Computed values

reaction of [Ge(H$_2$PO$_4$)(OH)$_3$(H$_2$O)] with H$_3$PO$_4$ in water to give [Ge(H$_2$PO$_4$)$_2$(OH)$_2$(H$_2$O)] and H$_2$O, ligand, in any protonation state: phosphate | DLPNO-CCSD(T)/CBS//B3LYP-D4 plus ωB97M-V/SMD solvation with no outer waters (remark: not checked against measurements, and ωB97M-V/SMD's mean absolute error on binding constants is 8.1 log units) | decadic logarithm of K$_{eq}$ at 25 °C: 0.3
conversion of [Hf(OH)$_2$(H$_2$O)$_6$]²⁺ to [Hf(C$_2$H$_6$O$_7$P$_2$)(H$_2$O)$_6$]²⁺ in water with uptake of one C$_2$H$_8$O$_7$P$_2$ and loss of 2 H$_2$O, ligand, in any protonation state: 1-hydroxyethane-1,1-diphosphonate | r2SCAN-D4/SMD//B3LYP-D4 with 12 explicit outer waters (remark: not checked against measurements, and ωB97M-V/SMD's mean absolute error on binding constants is 1.8 log units) | decadic logarithm of K$_{eq}$ at 25 °C: 9.7
the aqueous equilibrium [WO2Cl(OH)3]²⁻ + Cl⁻ + H⁺ ⇌ [WO2Cl2(OH)2]²⁻ + H2O | PBE0-D3(BJ)/SMD//B3LYP-D4 with no outer waters and a literature proton hydration energy (remark: not checked against measurements, and ωB97M-V/SMD's mean absolute error on binding constants is 8.1 log units) | decadic logarithm of K$_{eq}$ at 25 °C: 12.4
aqueous ligand substitution [WOCl(OH)$_2$(H$_2$O)$_2$] + H⁺ + Cl⁻ → [WOCl$_2$(OH)(H$_2$O)$_2$] + H$_2$O | ωB97M-V/SMD//B3LYP-D4 with 12 explicit outer waters (remark: not checked against measurements, and ωB97M-V/SMD's mean absolute error on binding constants is 1.8 log units) | decadic logarithm of K$_{eq}$ at 25 °C: 1.2 | standard molar Gibbs energy of reaction at 25 °C: -6.6 kJ mol⁻¹